First-principles data

WC gives monoclinic Y2ZrZn3 (C2/m) a DOS within ~0.4 eV of EF of 0.932 states/eV per atom.
DFT-r2SCAN predicts that orthorhombic HfTi2CN (Imm2) has a DOS within ~0.4 eV of EF of 0.394 states/eV per atom, a highest Γ-point phonon frequency of the simulation cell of 659.3 cm⁻¹ and a mixing enthalpy with respect to Immm HfTi2N2 and Immm HfTi2C2 of -27.32 meV per atom.
DFT-r2SCAN predicts that rhombohedral TiNb5N6 (R32) has a DOS within ~0.4 eV of EF of 0.325 states/eV per atom.
DFT-r2SCAN predicts that Hf2TiIr9 (P-3m1) has a DOS within ~0.4 eV of EF of 0.678 states/eV per atom, a polycrystalline shear modulus in the Voigt-Reuss-Hill approximation of 169.7 GPa, a Hill-averaged Young's modulus of 430.4 GPa, a highest Γ-point phonon frequency of the simulation cell of 238.7 cm⁻¹, a mixing enthalpy with respect to Pm-3m TiIr3 and Pm-3m HfIr3 of 8.534 meV per atom and a Poisson's ratio (Voigt–Reuss–Hill average) of 0.268.
DFT-r2SCAN gives orthorhombic Nb2Co3Ni3 (C222) a DOS within ~0.4 eV of EF of 0.656 states/eV per atom, a spin polarization P close to the Fermi level of -37.96 %, a highest Γ-point phonon frequency of the simulation cell of 263.9 cm⁻¹, a maximum site-projected spin moment of 1.502 μB and a mixing enthalpy with respect to I4/mmm NbCo3 and I4/mmm NbNi3 of 0.033 meV per atom.
DFT-PBEsol gives trigonal Ti2CN (P3m1) a DOS within ~0.4 eV of EF of 0.302 states/eV per atom.
AM05 gives monoclinic Mg2CuAgAl2 (C2/m) a DOS within ~0.4 eV of EF of 0.264 states/eV per atom.
BEEF-vdW predicts that In2BiSb (P4mm) has a DOS within ~0.4 eV of EF of 0.402 states/eV per atom and a mixing enthalpy with respect to P4/nmm InBi and P4/nmm InSb of 2.516 meV per atom.
DFT-PBEsol predicts that orthorhombic Hf3ZrTi2Au3Cu3 (Cmm2) has a DOS within ~0.4 eV of EF of 0.548 states/eV per atom.
HSE03 predicts that tetragonal NbTiSi (I4/mmm) has a DOS within ~0.4 eV of EF of 0.510 states/eV per atom.
optB88-vdW predicts that Ti3NbPt2 (P4/mmm) has a DOS within ~0.4 eV of EF of 1.208 states/eV per atom.
DFT-PBEsol gives orthorhombic Ta3NbRh4In2 (Amm2) a DOS within ~0.4 eV of EF of 0.736 states/eV per atom, a highest Γ-point phonon frequency of the simulation cell of 241.0 cm⁻¹ and a mixing enthalpy with respect to I4/mmm Ta2Rh2In and I4/mmm Nb2Rh2In of 1.453 meV per atom.
DFT-HSE06 predicts that orthorhombic La3Y3Li3Mg2Al (Imm2) (keeping the La3Y3Zn3Mg2Al lattice) has a DOS within ~0.4 eV of EF of 0.900 states/eV per atom.
DFT-PBEsol predicts that monoclinic Ti2MoZr6N3 (C2/m) (uniaxial strain ∥ [010]: -1%) has a DOS within ~0.4 eV of EF of 0.739 states/eV per atom, an E_strain of 0.770 meV per atom and a tension-positive uniaxial stress of -1.282 GPa.
DFT-r2SCAN gives trigonal Sc3RuRh2 (P-3m1) a DOS within ~0.4 eV of EF of 0.352 states/eV per atom.
HISS gives tetragonal VIr3Al2 (P4/mmm) a DOS within ~0.4 eV of EF of 0.305 states/eV per atom.
DFT-r2SCAN gives orthorhombic TaIrRhZn (Imm2) a DOS within ~0.4 eV of EF of 0.284 states/eV per atom.
DFT-r2SCAN gives orthorhombic TaMo3Au2 (Amm2) a DOS within ~0.4 eV of EF of 0.654 states/eV per atom and a highest Γ-point phonon frequency of the simulation cell of 229.6 cm⁻¹.
HSE06+D3(BJ) predicts that monoclinic NbSn3Se8 (P2/m) has a DOS within ~0.4 eV of EF of 0.168 states/eV per atom.
r2SCAN-L predicts that ScTi (Pmma) has a DOS within ~0.4 eV of EF of 1.454 states/eV per atom.
DFT-PBEsol predicts that cubic RuPd3Al4 (Im-3m) has a DOS within ~0.4 eV of EF of 0.431 states/eV per atom, a polycrystalline shear modulus in the Voigt-Reuss-Hill approximation of 52.93 GPa, a Hill-averaged Young's modulus of 145.0 GPa, a highest Γ-point phonon frequency of the simulation cell of 314.8 cm⁻¹, a mixing enthalpy with respect to Pm-3m PdAl and Pm-3m RuAl of -24.33 meV per atom and a Poisson's ratio (Voigt–Reuss–Hill average) of 0.369.
vdW-DF-cx predicts that monoclinic HfZrPtTe4S2 (Cm) has a DOS within ~0.4 eV of EF of 0.346 states/eV per atom.
r2SCAN+rVV10 gives tetragonal CaMnRhP2 (I-4m2) a DOS within ~0.4 eV of EF of 0.446 states/eV per atom.
DFT-PBEsol gives cubic BaFeO3 a DOS within ~0.4 eV of EF of 0.249 states/eV per atom, a spin polarization P close to the Fermi level of -22.86 % and a maximum site-projected spin moment of 2.780 μB.